{"compound": "CdCrIO6", "space_group": "P312", "method": "r2SCAN+U", "theoretical band gap [eV]": 1.57}
{"compound": "chalcopyrite ZnSnP2", "space_group": "I-42d", "system": "temperature: 600, bands: hse06, carriers: electrons, doping: 19", "method": "r2SCAN's bands fitted to HSE06's (with spin-orbit coupling)", "band gap of the bands used, in HSE06 with spin-orbit coupling [eV]": 1.65}